Hf₅CN₄ in I4/m, tetragonal, (110) surface, 5.1 Å thick / DFT (PBE) / electron work function: 2.75 eV